First-principles data

Within hybrid DFT (HSE06), a Li2InSbSe4(100) slab [I-4m2] (11.1 Å thick film) is found to have a calculated smallest direct gap of 0.750 eV. Within hybrid DFT (HSE06), a neutral B interstitial in BaMgGa3 [I-4m2] (25-atom cell) is found to have a D(E) averaged from about 0.4 eV below to about 0.4 eV above EF of 0.294 states/eV per atom. Within hybrid DFT (HSE06), neutral H_{i} in SrW4O12 [Im-3m] (34 atoms per supercell) (remark: doubtful: the cell's symmetry or starting geometry may have kept it from a lower structure) is found to have a D(E) averaged from about 0.4 eV below to about 0.4 eV above EF of 0.191 states/eV per atom. BaPb3Se3S [I4/mmm] was studied in hybrid DFT (HSE06) (remark: doubtful: the cell and its end members may not have kept one structure), where its BaPb3S4–BaPb3Se4 mixing energy (P4/mmm endmembers as reference) equals 13.16 meV per atom. Hf4SiP [P4/mcc] was studied in DFT (r2SCAN), where its D(E) averaged from about 0.4 eV below to about 0.4 eV above EF equals 0.359 states/eV per atom. Within hybrid DFT (HSE06), a NaGdSe2(11-20) slab [R-3m] (4.1 Å thick film) is found to have a magnetization M of 1.75 Bohr magnetons per atom. Pt2Au19Cu14 [P1] (close pair) was studied in PET-OMat-S (machine-learned potential), where its defect–defect interaction energy (negative if attractive) equals -0.026 eV. a Mn2Pd6Ag(001) slab [C2/m] (7.8 Å thick film) was studied in HSE03 (remark: not the ground state), where its electron work function equals 4.72 eV. BeSnPAs [Cc] was studied in hybrid DFT (HSE06), where its calculated largest spacing between adjacent energy levels near the Fermi level equals 1.395 eV and its calculated HOMO-LUMO gap equals 1.395 eV. Within vdW-DF2, Si4CGe3 [P3m1] is found to have a D(E) averaged from about 0.2 eV below to about 0.2 eV above EF of 0.110 states/eV per atom. Within r2SCAN+rVV10, the (100) surface of TaNbN2 [Imm2] (8.7 Å film) (remark: doubtful: it includes the strain energy of another functional's geometry) is found to have a surface energy of 3.87 J/m2. The (100) surface of Zn2SnGeAs4 [I-4] (5.7 Å film) was studied in r2SCAN+D3(BJ), where its surface energy equals 0.96 J/m2. Within DFT (r2SCAN), neutral N_{i} in YSc2InN4 [Pmmm] (32 atoms per supercell) is found to have a net spin magnetization integrated over the cell of 1 μ_B and a highest spin moment of any atom of 0.293 μ_B. The (101) surface of Sr2BiF2 [I4/mmm] (7.8 Å film) was studied in DFT (PBEsol) (remark: doubtful), where its electron work function equals 2.17 eV. Sb_{Ge} in Mg2YCu2Ge2 [R-3m] (on 1 of 8 sublattice sites) was studied in r2SCAN+SOC, where its D(E) averaged from about 0.4 eV below to about 0.4 eV above EF equals 0.215 states/eV per atom. Neutral Cu_{In} (14-fold site) in TiCu5In2 [P4/mmm] (32 atoms per supercell) was studied in optPBE-vdW, where its D(E) averaged from about 0.4 eV below to about 0.4 eV above EF equals 0.453 states/eV per atom. Within MS-B86bl, neutral H_{i} in La2O [P4/mmm] (24 atoms per supercell) is found to have a D(E) averaged from about 0.4 eV below to about 0.4 eV above EF of 0.837 states/eV per atom. Within PBEsol+D3, a (010) film of Ag2AlF5 (about 14 Å thick (on the ordered crystal's own axes), with Cl for the outermost F) is found to have an ionisation energy of 7.18 eV. Within PET-OMat-S (machine-learned potential), TiNi2Al5 [I4/mmm] is found to have an atomic volume of 13.9 Å³ per atom. a LaMnRuP2(100) slab [I-4m2] (6.0 Å thick film) was studied in hybrid DFT (HSE06) (remark: doubtful: it includes the strain energy of another functional's geometry), where its surface energy equals 0.96 J/m2. Within DFT (r2SCAN), neutral Zr_{i} in Zr3Ge [P1] (32 atoms per supercell) is found to have a D(E) averaged from about 0.4 eV below to about 0.4 eV above EF of 0.849 states/eV per atom. Within rVV10, a 2D sheet of TiPtSe4 [C2/m] (1 monolayer) is found to have an electron affinity of 4.94 eV. Within vdW-DF-C09, a LiInSi2O6 pyroxene(001) slab (7.6 Å thick film) (remark: doubtful: it includes the strain energy of another functional's geometry) is found to have a surface energy of 1.70 J/m2. Within DFT (PBEsol), ordered Cs1.5K0.5AgSb [Pm] is found to have an enthalpy of formation of -0.38 eV per atom.